First-principles data

At the DFT-LDA level, Zn-V co-doped h-BN-like AlN (33.3% Zn, 16.7% V of cation sites), constrained to be planar (unstressed, disorder represented by a single Al24Zn16V8N48 quasirandom cell) (remark: not checked against measurements) shows an energy above the wurtzite phase of 147.1 meV per formula unit.
At the DFT-LDA level, zb-Al0.83Sc0.17N:In with In on 8.33% of cation sites (unstressed, disorder represented by a single Al36Sc8In4N48 quasirandom cell) (remark: not checked against measurements) shows an energy above the wurtzite phase of 58.7 meV per formula unit.
According to DFT (PBEsol), planar-constrained hexagonal h-Al0.67Sc0.33N with 12.5% of the cations replaced by Lu (unstressed, disorder represented by a single Al26Sc16Lu6N48 quasirandom cell) (remark: not checked against measurements) has an energy above the wurtzite phase of 40.0 meV per formula unit.
According to DFT (PBEsol), Si-doped layered hexagonal AlN with charge-compensating cation vacancies (Si on 12.5%, vacancies on 4.17% of cation sites), layers held flat (unstressed, disorder represented by a single Al40Si6N48 quasirandom cell) (remark: not checked against measurements) has an energy above the wurtzite phase of 184.5 meV per formula unit.
At the HSE06 on r²SCAN+rVV10 geometries level, Mg-Si codoped zincblende AlN with 4.17% and 4.17% of the cations replaced, respectively (unstressed, disorder represented by a single Al44Mg2Si2N48 quasirandom cell) (remark: not checked against measurements) shows an energy above the wurtzite phase of 60.3 meV per formula unit.
According to r2SCAN meta-GGA, zinc blende AlN with Ca on 4.17% of the cation sites and Zr on 4.17% of the cation sites (stress-free, one quasi-random Al44Ca2Zr2N48 cell) (remark: not checked against measurements) has an energy above the wurtzite phase of 73.0 meV per formula unit.
According to HSE06 on r²SCAN+rVV10 geometries, planar-constrained hexagonal h-ZnO with 41.7% of the cations replaced by Cd (unstressed, disorder represented by a single Zn28Cd20O48 quasirandom cell) (remark: not checked against measurements) has an energy above the wurtzite phase of 103.9 meV per formula unit.
According to DFT (PBEsol), zirconium-doped rocksalt Al0.75Sc0.25N, dopant site fraction 6.25%, compensating cation-vacancy site fraction 2.08% (unstressed, disorder represented by a single Al32Sc12Zr3N48 quasirandom cell) (remark: the same calculation in r2SCAN+rVV10 missed its lab check) has an energy above the wurtzite phase of 41.0 meV per formula unit.
According to r²SCAN+rVV10, rock salt Al0.75Sc0.25N with Zr on 18.8% of the cation sites and compensating vacancies on 6.25% of the cation sites (stress-free, one quasi-random Al24Sc12Zr9N48 cell) (remark: this method missed its lab check) has an energy above the wurtzite phase of 11.2 meV per formula unit.
At the DFT (PBEsol) level, Li-Zr co-doped h-BN-like GaN (2.08% Li, 4.17% Zr of cation sites), constrained to be planar (unstressed, disorder represented by a single Ga45Zr2LiN48 quasirandom cell) (remark: not checked against measurements) shows an energy above the wurtzite phase of 390.1 meV per formula unit.
At the HSE06 on r²SCAN+rVV10 geometries level, Ge-doped layered hexagonal Al0.67Sc0.33N with charge-compensating cation vacancies (Ge on 12.5%, vacancies on 4.17% of cation sites), layers held flat (unstressed, disorder represented by a single Al24Sc16Ge6N48 quasirandom cell) (remark: not checked against measurements) shows an energy above the wurtzite phase of 112.6 meV per formula unit.
At the r²SCAN+rVV10 level, planar-constrained hexagonal h-Ga0.75Sc0.25N with 4.17% of the cations replaced by Gd (unstressed, disorder represented by a single Ga34Sc12Gd2N48 quasirandom cell) (remark: not checked against measurements) shows an energy above the wurtzite phase of 249.6 meV per formula unit.
At the DFT (PBEsol) level, Al0.75Sc0.25N:Mg,O (layered hexagonal, planarity enforced, Mg = 2.08% of cations, O = 2.08% of anions) (unstressed, disorder represented by a single Al35Sc12MgN47O quasirandom cell) (remark: not checked against measurements) shows an energy above the wurtzite phase of 75.4 meV per formula unit.
At the DFT (PBEsol) level, cubic rocksalt (B1) AlN with zinc and tantalum substituting 16.7% and 8.33% of the cations, respectively (unstressed, disorder represented by a single Al36Zn8Ta4N48 quasirandom cell) (remark: the same calculation in r2SCAN+rVV10 missed its lab check) shows an energy above the wurtzite phase of 251.7 meV per formula unit.
At the DFT (PBEsol) level, Ca-Zr co-doped h-BN-like Al0.75Sc0.25N (4.17% Ca, 4.17% Zr of cation sites), constrained to be planar (unstressed, disorder represented by a single Al32Sc12Zr2Ca2N48 quasirandom cell) (remark: not checked against measurements) shows an energy above the wurtzite phase of 62.0 meV per formula unit.
At the HSE06 on r²SCAN+rVV10 geometries level, halite-structured Al0.75Sc0.25N with a cation-site Zn occupancy of 2.08% and an anion-site O occupancy of 2.08% (unstressed, disorder represented by a single Al35Sc12ZnN47O quasirandom cell) (remark: the same calculation in r2SCAN+rVV10 missed its lab check) shows an energy above the wurtzite phase of 170.4 meV per formula unit.